Calculations on Zn3HgRhY (R3m, No. 160) with r2SCAN yield a ρ of 9.67 g cm⁻³, a formation energy ΔE_cp relative to the most competing phases of 9 meV/atom, an atomization energy per atom of 2.89 eV atom⁻¹ and a D(E_F) of 0.03 per eV per atom.
With r2SCAN, we obtain for Al3Li2AsS4(001) (I-4m2, No. 119) (remark: may be polar) a surface energy γ of 1.33 J m-2.
With r2SCAN, we obtain for NbIn2O3 (P2_1, No. 4) a cell volume per atom of 16.6 Å³/atom.
With PBEsol+DMFT at 600 K with J = 0.7 eV and a fixed double counting, paramagnetic, we obtain for MnTiGe (P-62m, No. 189) (j: 0.7, double counting: fixed, kelvin: 600) a DMFT bandgap E_g in the PM phase of 0.0 eV, a mass enhancement m*/m from DFT+DMFT of 3.00, a DMFT electronic specific heat coefficient per formula unit of 22.2 mJ/(mol K²), a largest PM-state long-lived site magnetic moment along one axis calculated with DMFT of 1.70 μB and a max. local √⟨m_z²⟩ (DMFT) of 2.56 μB.
Calculations on ordered MnHg0.5Cd0.5 (P4/mmm, No. 123) with r2SCAN yield a modulus of elasticity in shear of 30 GPa and a Young modulus of 81 GPa.
Calculations on AlInSe2S (Cc, No. 9) with r2SCAN+rVV10 yield an enthalpy of formation of -0.91 eV atom⁻¹.
Calculations on CoY4Si2 (I4/mmm, No. 139) with r2SCAN yield a cell volume per atom of 23.5 Å³/atom.
Calculations on BaCdInBi2 (P63/mmc) with r2SCAN+rVV10 yield a cell volume per atom of 35.7 Å³/atom.